DFT (PBE) predicts that rock salt BaSe has a density of 4.869 g/cm³, a mean distance to the nearest neighbour of 3.329 Å, a lattice constant a of 6.657 Å and a mean distance from the Se site to its 6 nearest neighbours of 3.329 Å. Experiment gives BaSe (Fm-3m) a density of 5.02 g/cm³ (cubic, 298 K) and a = 6.593 Å (NaCl type, 298 K). PET-OMat-S (machine-learned potential) predicts that a sheet of GeSe (+3% biaxial strain in its plane) has an energy relative to the unstrained cell of 10.48 meV/atom and a mean in-plane stress, positive in tension of 1.187 N/m. PBE+D3(BJ) predicts that VPtSe4 in C2/m, No. 12 (+2.4% equibiaxial strain in (100)) has a net moment of 0.22 μB/atom. r2SCAN+rVV10 predicts that GeSi9 in R3m (remark: doubtful: it includes the strain energy of another functional's geometry) has an energy of formation of 0.01 eV/atom. MACE-MPA-0 (machine-learned potential) gives ordered Co2Si0.75Ge0.25 in Pm, No. 6 (under uniaxial strain of -1% in the [010] direction) an energy relative to the unstrained cell of 0.830 meV/atom and a uniaxial stress, positive in tension of -2.438 GPa. SCAN gives Al5B2N7 in R3m, No. 160 a calculated band gap of 3.56 eV. AM05 gives GaBO2S in Ima2, No. 46 ([010]–[001] shear strain: +2.4%) a mean electron mass of 0.36 m_e. rev-vdW-DF2 predicts that MgSnS2 in P4mm has a calculated smallest direct gap of 1.189 eV. PET-OMat-S (machine-learned potential) predicts that ordered Ge0.75Si0.25 in P63mc, No. 186 has a volume of 22.9 Å³/atom. DFT (PBE) predicts that ScGaO3 in R3c, No. 161 has a lattice constant a of 5.229 Å, a lattice constant c of 13.96 Å, a density of 4.902 g/cm³, a mean distance to the nearest neighbour of 1.980 Å, a shortest distance from Sc to its first shell of neighbours of 2.081 Å and a longest distance from Sc to its first shell of neighbours of 2.186 Å. DFT (PBEsol) gives ordered Ga0.5Al0.5N in P3m1, No. 156 (under uniaxial strain of +2% in the [0001] direction) an energy relative to the unstrained cell of 4.571 meV/atom and a uniaxial stress, positive in tension of 6.867 GPa. PET-OMat-S (machine-learned potential) predicts that Cs2Mg2SbBi in P4mm, No. 99 has an elastic constant C44 of 8.91 GPa. TPSS gives InLi7O4 in Pmmm, No. 47 (remark: doubtful: it includes the strain energy of another functional's geometry) an energy of formation of -1.44 eV/atom. SevenNet-l3i5 (machine-learned potential) gives B2 TiAl in Pm-3m, No. 221 an energy relative to the P-6m2 structure of -38.40 meV/atom. DFT (PBEsol) gives InAlPSb in R3m (+1.2% biaxial strain in the (0001) plane) a lattice constant a of 4.264 Å, a lattice constant c of 20.94 Å, a density of 4.451 g/cm³, a mean distance to the nearest neighbour of 2.568 Å, a shortest distance from In to its first shell of neighbours of 2.550 Å and a longest distance from In to its first shell of neighbours of 2.728 Å. SevenNet-0 (machine-learned potential) gives ordered AlIn0.5Ga0.5O3 in P-6m2, No. 187 a volume of 11.2 Å³/atom. MACE-MPA-0 (machine-learned potential) predicts that NaAu3O2 in P-3m1, No. 164 has an elastic constant C11 of 19.81 GPa, an elastic constant C12 of 19.19 GPa, an elastic constant C13 of 5.02 GPa, an elastic constant C33 of 17.56 GPa and an elastic constant C44 of -3.50 GPa. revPBE predicts that PdAl in Pm-3m, No. 221 (using the NiAl cell parameters) has a calculated band gap of 0.00 eV. PBE+U predicts that VFeO2F2 in Pmc21, No. 26 has a net moment of 0.50 μB/atom. optB88-vdW predicts that SnGeO2 in Cmc21 (at 4.5 GPa) has a mean electron mass of 0.28 m_e. DFT (LDA) gives CuBiAsCl in P3m1, No. 156 (remark: without LO-TO splitting) a top optical phonon of 271 cm-1. DFT (PBE) predicts that ZrCoP in F-43m, No. 216 has a volume of 15.4 Å³/atom. DFT (r2SCAN) gives TiTaGe2Si2 in F222 (+4.5% shear strain between [010] and [001]) a density of states within about 0.2 eV of the Fermi level of 0.272 states/eV per atom, an energy relative to the unstrained cell of 8.965 meV/atom and a shear stress of 4.222 GPa. DFT (PBE) predicts that GeSi3O8 in C2/m has a volume of 8.5 Å³/atom. DFT (PBE) gives W2MoO9 in P-3m1, No. 164 a calculated band gap of 0.23 eV. DFT (PBEsol) gives corundum-type Cr2O3 (+0.5% equibiaxial strain in (11-20)) (remark: doubtful: the result may have an error that comes from the set-up or the analysis) a mean electron mass of 1.65 m_e. DFT (PBEsol) predicts that Pb2ZrRuO6 in P4mm, No. 99 (pressure: 7.5 GPa) (remark: doubtful) has a net moment of 0.09 μB/atom. DFT (PBEsol) gives ScBiO2Te in I4mm, No. 107 (-1% equibiaxial strain in (110)) a volume of 17.6 Å³/atom. PET-OMAD-S (machine-learned potential) predicts that ordered IrPtGe0.5Si1.5 in Pm, No. 6 (+3% strain along [100], no Poisson relaxation) has an energy relative to the unstrained cell of 13.69 meV/atom and a uniaxial stress, positive in tension of 9.374 GPa. PET-MAD-S 1.6 (machine-learned potential) predicts that LuPtSn in P-62m, No. 189 (+3% biaxial strain parallel to (0001), zero out-of-plane strain) has an energy relative to the unstrained cell of 27.36 meV/atom and a mean in-plane stress, positive in tension of 6.618 GPa. SevenNet-0+D3(BJ) (machine-learned potential) gives Ga5AlN6 in P3m1 a volume of 11.3 Å³/atom. DFT (LDA) gives CuPt-type GaAs0.5Sb0.5 (using the Al2AsSb cell parameters) a lowest optical phonon at the zone centre (negative if imaginary) of 52.02 cm⁻¹.